Calculated properties

- MnRuCoGa (F4̄3m), Ga-site Al, substituted fraction x = 1/8: PET-OMat-S (machine-learned potential) substitutional energy -0.58 eV
- Sn₂TiO₄ (P4₂/mbc), Ti-site Lu, substituted fraction x = 1/4: DFT (r2SCAN) lattice constant a 8.528 angstrom, length of lattice vector c 6.092 angstrom, ⟨dNN⟩ (dopant site, 6-fold coordination) 2.185 angstrom, relative variation of the volume per atom 2.712 %
- La2Si2O7 (C2/m): r2SCANh calculated band gap 5.97 eV
- BaSn₂Te₃ (Pmc2₁): DFT (r2SCAN) lattice constant a 4.455 angstrom, b-axis lattice constant 11.96 angstrom, length of lattice vector c 8.175 angstrom
- ordered In₀.₇₅Ga₀.₂₅P₀.₂₅As₀.₇₅ (P1): DFT (r2SCAN) volume per atom 26.3 Å³ per atom
- La₆Ag₅Al, (010) thin film, ~8 Å thick ({110} of the parent cubic lattice), outermost Ag replaced by Mg: hybrid DFT (HSE06) (remark: doubtful) DOS within ~0.2 eV of EF 0.930 states/eV per atom
- Mn2B (I4/mcm): DFT (r2SCAN) lattice constant a 5.022 angstrom, length of lattice vector c 4.069 angstrom [observed: a = 5.148, c = 4.208 Å (CuAl2 type, X-ray diffraction)]
- dicobalt germanide (Co₂Ge) (P4/nmm), (001)-oriented surface, 17.5 Å slab: PBEsol+DMFT largest long-lived d-shell local moment in the paramagnetic state 1.058 μ_B, highest instantaneous on-site magnetic moment of the d electrons 1.618 μ_B, QP mass enhancement 2.170
- In₄GaAl₂As₇ (R3m), neutral interstitial In, supercell size: 42 atoms, reference: pure elements: DFT (LDA) (remark: doubtful: it includes the strain energy of another functional's geometry) formation energy E_f 1.75 eV
- PbZnTe₂, neutral Te monovacancy (next to 3 Pb) in a sheet, cell size N_atoms = 36: DFT-PBEsol (remark: doubtful) E_vac − E_VBM 5.06 eV
- ordered Ge₁.₅Si₁.₅C₄ (R3m): DFT (LDA) (remark: doubtful: it includes the strain energy of another functional's geometry) formation energy 0.36 eV per atom
- ordered Sr₀.₅Ca₀.₅AuSn (P3̄m1): DFT (r2SCAN) (remark: doubtful) DOS within ~0.4 eV of EF 0.357 states/eV per atom
- (100)-oriented ScHf₂Zn₉ surface (C2/m), 4.2 Å slab: DFT-PBEsol E_surf 1.60 J m⁻²
- LaRhPF (P4/nmm), neutral La antisite on the Rh site, cell size N_atoms = 32: optB88-vdW DOS within ~0.4 eV of EF 0.442 states/eV per atom
- LaCoPdP₂, (110) thin film, t_film ≈ 8 Å, surface ∥ parent {100}_tet: HISS electron work function 4.16 eV
- BeGeAs2 (I-42d): hybrid DFT (HSE06) hole effective mass (harmonic mean over directions) 0.197 m_0
- RbHg2F5 (Immm), neutral Li interstitial, 32-atom cell: hybrid DFT (HSE06) calculated largest gap near EF 2.883 eV, calculated HOMO-LUMO gap 0.000 eV
- Nb₁₀Ge₇ (P3̄1m), neutral Nb monovacancy (site 2 of 3), cell size N_atoms = 34: DFT (LDA) DOS within ~0.4 eV of EF 0.567 states/eV per atom
- SrMg₁₁Ni (C2/m), neutral Mg antisite on the Ni site, cell size N_atoms = 52: HSE12 DOS within ~0.4 eV of EF 0.416 states/eV per atom
- CsHg₂GaSe₄ (I222): SG4 calculated direct band gap 1.488 eV
- Sr2MgAu4In3 (C222), Cd substituting for Au (site 1 of 3), 1 in 12: hybrid DFT (HSE06) DOS within ~0.4 eV of EF 0.412 states/eV per atom
- (112̄0)-oriented La₃BiS₂ surface (P3̄m1), 6.4 Å slab: DFT (r2SCAN) E_surf 0.94 J m⁻²
- Ta₆Ru₅Rh, (100) thin film, t_film ≈ 12 Å, surface ∥ parent {110}_tet, Mn replacing the outermost Ru: DFT-PBEsol electron work function 4.48 eV
- Ag2InGaSe2Te2 (C2), (100) surface, 9.3 Å film: r2SCAN+D4 (remark: doubtful: the cells may differ in a second way, such as a distortion that only some of them made, so their differences needn't come from the stated change) electron affinity 3.79 eV
- HfPdIn (P31m), In-site Hg, substituted fraction x = 1/9: r2SCAN+SOC (remark: doubtful: it includes the strain energy of another functional's geometry) substitutional energy 0.25 eV
- K2TiNbO6 (P4mm), Bi substituting for Ti, 1 in 4: DFT (r2SCAN) near-EF spin polarization -48.85 %, maximum site-projected spin moment 0.383 μ_B
- Fe3RhCo2 (P4/mmm): PET-OMat-S (machine-learned potential) c44 109.7 GPa, polycrystalline Poisson's ratio ν (Hill average) 0.323, vL (polycrystal) 5.485 km s⁻¹, polycrystalline transverse sound velocity 2.805 km s⁻¹, θD^el 406.3 K
- Ga₂Al₃N₂P₃ (P1), Al-site Ge (site 2 of 3), substituted fraction x = 1/9: r2SCAN+D3(BJ) (remark: doubtful: it includes the strain energy of another functional's geometry) substitutional energy 2.31 eV
- Fr₂Ga₃ (Fmmm), Ga-site Sn (5-fold site), substituted fraction x = 1/18: DFT (r2SCAN) lattice constant a 9.022 angstrom, b-axis lattice constant 9.027 angstrom, length of lattice vector c 17.27 angstrom, ⟨dNN⟩ (dopant site, 5-fold coordination) 2.835 angstrom, relative variation of the volume per atom 2.522 %
- AgAu2Ge (Cmcm): DFT-PBEsol volume per atom 17.1 Å³ per atom
- AuCu₅, (101̄0) thin film, ~12 Å thick ({11-20} of the parent hexagonal lattice), outermost Cu replaced by Ni: hybrid DFT (HSE06) (remark: doubtful) electron work function 4.28 eV
- CaTiNbIr₂ (I4̄m2), Ca-site Hf, substituted fraction x = 1/5: PET-OMAD-S (machine-learned potential) substitutional energy 0.80 eV